DFT (LDA) run on Mn2S4Ti (010) (space group Cm), 4.8 Å film finished: net magnetization = 0.50 μB per atom
DFT (r2SCAN) run on CuO6RuSr2 (space group R3) (remark: doubtful: the cell isn't fully relaxed) finished: net magnetization = 0.40 μB per atom
DFT (PBEsol) run on Co2Ni5Pd2 (100) (space group C2/m), 10.2 Å film finished: net magnetization = 0.88 μB per atom
PBEsol+U run on AuCoNa2O4 (010) (space group Amm2), 5.4 Å film (remark: not the ground state) finished: net magnetization = 0.25 μB per atom
hybrid DFT (HSE06) run on F6MnPt (space group R-3) (remark: not the ground state) finished: net magnetization = 0.62 μB per atom
LDA+U+SOC run on B12Ho (001) (space group Fm-3m), 7.4 Å film finished: net magnetization = 0.30 μB per atom
DFT (r2SCAN) run on CuZnP2O7 (space group C2/c) finished: net magnetization = 0.09 μB per atom
PBEsol+SOC run on CoFeLa2O6 (space group R-3) finished: net magnetization = 0.50 μB per atom
DFT (LDA) run on AlCoTi2 (11-20) (space group R3m), 8.5 Å film finished: net magnetization = 0.01 μB per atom
DFT (r2SCAN) run on AgPd2Ti2, slab cut parallel to the (100) plane, about 15 Å thick (on the ordered crystal's own axes), with Au for the outermost Pd finished: net magnetization = 0.27 μB per atom
rVV10 run on LiVSi2O6 (space group C2/c) finished: net magnetization = 0.20 μB per atom
DFT (PBEsol) run on AlCrGaInO6 (space group R3) finished: net magnetization = 0.30 μB per atom
DFT (r2SCAN) run on Au2U (10-10) (space group P6/mmm), 16.6 Å film (remark: not the ground state) finished: net magnetization = 1.01 μB per atom
HSE06+D3(BJ) run on VSnSSe3 (space group Pm) finished: net magnetization = 0.17 μB per atom
r²SCAN+rVV10 run on Ag2Cr2MnS6 (010) (space group C2/m), 10.2 Å film finished: net magnetization = 0.82 μB per atom
HISS run on double perovskite CoO6Sr2W (100) (space group I4/m), 11.0 Å film (remark: not the ground state) finished: net magnetization = 0.30 μB per atom